Simulation summary

Sc$_{3}$Sb$_{2}$AsSe$_{3}$Te$_{6}$, two-dimensional crystal
functional: WC
remark: doubtful: the cell and its end members may not have kept one structure
mixing enthalpy ΔH$_{mix}$ with respect to ScSbSeTe$_{2}$ and ScAsSeTe$_{2}$ in the same 2D structure: 0.057 meV per atom